Simulation summary

Compound & Case & Method & Remark & Energy of the interstitial C above the most stable state of C there [eV] \\
\hline
C diffusion along the coincidence interface of Rh(111) with Ta-terminated WC-type TaN(0001) & matched at 16:13 surface cells, rotated by 13.9°, TaN strained by 1.5% and 1.5% & RPBE & the same calculation in r2SCAN missed its lab check; an idealized interface & 0.00 \\